Calculated properties

Q: What does CCSD(T)//PBE0-D3(BJ) give for the gas-phase reaction CH3N(CH3)CHCHN(CH3)CH3 → CH3N(CH3)CCH + HN(CH3)2 (remark: not checked against measurements)?
A: The reaction enthalpy at 298 K is 154.1 kJ/mol.

Task: estimate the PW6B95-D3(BJ)//ωB97X-D3(BJ) result for the gas-phase reaction HF + Si(NH2)4 → NH3 + SiF(NH2)3 (second reactant: a molecular model of an amino group; surface modeled: silicon nitride) (remark: not checked against measurements).
Answer: enthalpy of reaction at 298 K -95.3 kJ/mol

Task: estimate the ωB97M-V//PBE0-D3(BJ) result for the gas-phase reaction SiI3N(CH3)2 → CH3NCH2 + SiHI3 (remark: not checked against measurements).
Answer: reaction enthalpy at 298 K 165.2 kJ/mol

Q: What does optB88-vdW//PBE0-D3(BJ) give for the gas-phase reaction CH2CCO → CH2C + CO (remark: not checked against measurements)?
A: The reaction enthalpy at 298 K is 224.4 kJ/mol.

Task: estimate the PBE0-D3(BJ) result for the gas-phase reaction Se(OtBu)2 + H2O → Se(OH)(OtBu) + tBuOH (remark: not checked against measurements).
Answer: reaction enthalpy at 298 K 13.5 kJ/mol and entropy change of the reaction at 298 K and 1 bar 41 J/(mol K)

Task: estimate the CCSD(T)//ωB97X-D3(BJ) result for TiF4 + (CH3)3CNH2 → Ti((CH3)3CNH)F3 + HF (protonolysis, gas phase) (remark: the same calculation in ωB97M-V missed its lab check on transition metals' reaction enthalpies).
Answer: enthalpy of reaction at 298 K 60.2 kJ/mol

Task: estimate the r2SCAN-D4//ωB97X-D3(BJ) result for the gas-phase ligand exchange WF6 + BH3 → WHF5 + BH2F (remark: not checked against measurements).
Answer: enthalpy of reaction at 298 K 34.9 kJ/mol

Q: What does PBE0-D3(BJ)//ωB97X-D3(BJ) give for the gas-phase addition MoO2I2 + CH3OH → MoO(CH3O)(OH)I2 (remark: not checked against measurements)?
A: The enthalpy of reaction at 298 K is -35.7 kJ/mol.

Task: estimate the ωB97M(2)//PBE0-D3(BJ) result for the gas-phase reaction B(OtBu)3 → B(OH)(OtBu)2 + Me2C=CH2 (remark: not checked against measurements).
Answer: reaction enthalpy at 298 K 60.8 kJ/mol

Q: What does PBE0-D3(BJ) give for the gas-phase reaction Hf(OiPr)4 + H2S → Hf(OiPr)3(SH) + iPrOH (remark: not checked against measurements)?
A: The reaction enthalpy at 298 K is 28.8 kJ/mol and the entropy change of the reaction at 298 K and 1 bar is 32 J/(mol K).

Q: What does PBE0-D3(BJ) give for the gas-phase reaction BiH2(NEtMe) → BiH3 + MeN=CHMe (remark: not checked against measurements)?
A: The reaction enthalpy at 298 K is 51.4 kJ/mol and the entropy change of the reaction at 298 K and 1 bar is 153 J/(mol K).

Task: estimate the PBE0-D3(BJ)//ωB97X-D3(BJ) result for the gas-phase insertion reaction of SiF2 with WCl5 giving W(SiClF2)Cl4 (remark: the same calculation in ωB97M-V missed its lab check on transition metals' reaction enthalpies; strong spin-orbit coupling is left out).
Answer: enthalpy of reaction at 298 K -160.3 kJ/mol